We ran DD-PBE0 on HSE06 geometries on N_{O}-Y_{Zr} in monoclinic O2Zr (charge +1, spin 1/2, on the O site with 3 Zr at a mean 2.09 Å, about C1 symmetry, nucleus: Zr with 7 O at 2.04 to 2.30 Å, 3.14 Å from the atom with the most spin) (remark: the isotropic part lacks core polarization) and found that its axial ⁹¹Zr hyperfine coupling b (A∥ = a + 2b) is -2.93 MHz.